First-principles data

The reaction O-SiHCl2* + OH → O-SiCl2* + H2O (hydrogen abstraction by a radical; following O-H* + SiHCl3 → O-SiHCl2* + HCl; the grafted Si is bonded to one O of the surface) on low-cristobalite SiO$_2$(101) carrying 4.9 single (Q³) SiOH groups per 100 Å² (lateral cell size 1.63 nm²) was studied in HSE06-D3(BJ)//r2SCAN+rVV10 (remark: the saddle covers only a later part of the step), where its calculated gap of the thin slab with its surface states (at the transition state) equals 2.91 eV.